Computed values

r²SCAN run on ZrOS in P213, cubic finished: theoretical density = 4.94 g/cm³, energy above the lowest-energy combination of other phases = -31 meV atom⁻¹, energy of cohesion = 6.63 eV atom⁻¹; vs measured: density 4.87 g/cm³ (cubic)
r2SCAN+rVV10, from the optical spectrum run on Hf2TiN2Cl2 in R3m, rhombohedral finished: ħω_p (Drude) = 2.38 eV
r²SCAN run on SrSnP in P4/nmm, (001) surface finished: work function φ = 3.05 eV
r2SCAN, for the best-conducting or the mean polarisation run on SrPdHg2 in Cmcm, orthorhombic finished: ħω_p of the lowest plasmon (most conductive polarisation or polarisation average) = 9.36 eV